First-principles data

formula & space group & system & theory & remark & maximum zone-center phonon frequency (no LO-TO splitting) [cm^-1] \\
\hline
O3-NaScO2 & R-3m & +2.4% strain along [0001], no Poisson relaxation & PET-MAD-S 1.6+D3(BJ) (machine-learned potential) & without LO-TO splitting & 529 \\